First-principles data

TiSSe, sheet; PBE (remark: doubtful); DOS near EF (about ±0.4 eV): 0.231 states/eV per atom
CHfNTi (space group P4mm, no. 99), O dopant on a N site (ON) (next to 1 Hf and 5 Ti), 1 out of 8; r2SCAN; DOS near EF (about ±0.4 eV): 0.249 states/eV per atom
Si4TaTi (space group F222, no. 22), Zr dopant on a Ta site (ZrTa), 25% Zr doping; TPSS; DOS near EF (about ±0.4 eV): 0.261 states/eV per atom
NiCuAl4 (space group P3m1), Si substituting for Al (next to 3 Ni), 1 in 16; LDA; DOS near EF (about ±0.4 eV): 0.373 states/eV per atom
Al6OZr10 (space group P-31m, no. 162), neutral Al antisite on the Zr site (AlZr) (site 3 of 3), 34 atoms/cell; PBE; DOS near EF (about ±0.4 eV): 0.818 states/eV per atom
HfMo4Zr (space group F-43m, no. 216); r2SCAN; DOS near EF (about ±0.4 eV): 0.529 states/eV per atom
TiVO4 (space group Cmmm); PBE; DOS near EF (about ±0.4 eV): 0.418 states/eV per atom; spin polarisation near the Fermi level: 93.84 %; largest local magnetic moment (spin contribution): 0.914 Bohr magnetons
CdSiAs2 (cadmium silicon arsenide) (space group R3m, no. 160), neutral Si vacancy (VSi), 28 atoms/cell; PBE+D3; DOS near EF (about ±0.4 eV): 0.272 states/eV per atom
NbReB4 (space group P-6m2), neutral Nb vacancy, 48-atom cell; LDA; DOS near EF (about ±0.4 eV): 0.315 states/eV per atom
IrRu (space group P4/mmm, no. 123); PBE; DOS near EF (about ±0.4 eV): 0.965 states/eV per atom
Se4SnTa (space group P2/m, no. 10), Bi dopant on a Sn site (BiSn), 1 out of 4; PBE+D3(BJ); DOS near EF (about ±0.4 eV): 0.332 states/eV per atom
MnSb2Se4 (space group P-1, no. 2); LDA (remark: not the ground state); DOS near EF (about ±0.4 eV): 0.106 states/eV per atom; largest local magnetic moment (spin contribution): 4.607 Bohr magnetons